When Eu1 Pb1 S2 in R-3m, #166 (on the lattice of YbPbS2) is calculated with PBEsol, the average vF is 1.455 10⁵ m/s and the highest spin magnetic moment among all atomic sites is 6.556 Bohr magnetons.
When Al1 Cu1 Pt2 in P4/mmm, #123 (+3.6% uniaxial strain along [001]) is calculated with PBEsol (remark: doubtful), the average vF is 5.400 10⁵ m/s.